Calculated properties

Within SCAN, WMo3SSe7 (P3m1) (at 4.5 GPa) is found to have a theoretical minimum direct band gap of 1.045 eV.

Within r2SCAN0+SOC, Cd2HgZnS4 (Pmm2) is found to have a theoretical minimum direct band gap of 2.666 eV.

CdPb5S2Se4 (P1) was studied in optB88-vdW, where its theoretical minimum direct band gap equals 0.614 eV.

ZrSe3 (P21/m) was studied in rVV10, where its theoretical minimum direct band gap equals 0.481 eV.

Within PBEsol, wurtzite zinc monosulfide (P63mc) (+6.75% shear, axes [0001] and [11-20]) is found to have a theoretical minimum direct band gap of 2.033 eV. In experiments on unstrained ZnS (2H, P63mc), the band gap is 3.91 eV (2 K, gap at Gamma).

Within TASK, 3R-silver gallate ((0001) biaxial strain, ε_∥ = -3%, ε_⊥ = 0) is found to have a theoretical minimum direct band gap of 2.956 eV. In experiments on unstrained AgGaO2 (β, cristobalite structure, Pna21), the band gap is 2.18 eV.

Hg2Mg2SSe3 (P3m1) was studied in HISS+SOC, where its theoretical minimum direct band gap equals 1.275 eV and its hole conductivity effective mass (directional harmonic mean) equals 0.314 m_0.

the barium magnesium hydride Ba2MgH6 (Fm-3m) was studied in vdW-DF3-opt2, where its theoretical minimum direct band gap equals 2.435 eV.